Computed values

1. Mg6SeO5 in P31m: PET-OMAD-S+D3(BJ) (machine-learned potential) volume 13 Å³ per atom
2. Nb10CoRh in C2/m, -3% biaxial strain in the (100) plane: r2SCAN volume 17 Å³ per atom
3. Cs2SeI4 in I4/mmm, -1.2% biaxial strain in the (001) plane: HSE06 volume 53 Å³ per atom
4. VRhZn in P4/nmm, -3% biaxial strain in the (001) plane: PET-OMAD-S (machine-learned potential) volume 13 Å³ per atom
5. Ag2CuAsTe4 in I-4, +1% biaxial strain in the (110) plane: HISS volume 30 Å³ per atom
6. Pt2IrZn in Cmmm: HSE12s volume 14 Å³ per atom
7. RbBrF in I4/mmm: PBEsol volume 26 Å³ per atom
8. ZnHgTe2 in Pmn21, at 1 GPa: HSE06 volume 31 Å³ per atom